Computed values

Q: What does SG4 give for RbYTe₂ (space group P-3m1)?
A: The θ_D from elastic constants is 181.9 K.

Q: What does DFT-PBEsol give for Au₂AgIn (space group I4/mmm)?
A: The θ_D from elastic constants is 158.9 K.

Q: What does DFT-PBEsol give for Ba₄Mg₂PdAuSn₄ (space group Imm2)?
A: The θ_D from elastic constants is 155.8 K.

Task: estimate the DFT-PBEsol result for SrCa2N2 (space group P-3m1).
Answer: θ_D from elastic constants 368.6 K

Q: What does hybrid DFT (HSE06) give for FrScTe₂ (space group P6₃/mmc)?
A: The θ_D from elastic constants is 173.6 K.

Task: estimate the DFT-PBEsol result for NbW3CN3 (space group Amm2).
Answer: θ_D from elastic constants 614.4 K

Q: What does HISS give for LiLuSTe (space group P3m1)?
A: The θ_D from elastic constants is 211.4 K.

Q: What does PET-MAD-S 1.6 (machine-learned potential) give for InGaAl2Sb4 (space group Pmm2)?
A: The θ_D from elastic constants is 237.8 K.

Task: estimate the HSEsol result for La₃AsS₂ (space group Immm).
Answer: θ_D from elastic constants 318.9 K

Q: What does DFT (r2SCAN) give for Ti₂Pt (space group I4/mmm)?
A: The θ_D from elastic constants is 370.2 K.

Q: What does optPBE-vdW give for MgScPt (space group I4mm)?
A: The θ_D from elastic constants is 264.0 K.

Q: What does PET-MAD-S 1.6 (machine-learned potential) give for HfZrTaNb5S12 (space group P1)?
A: The θ_D from elastic constants is 351.4 K.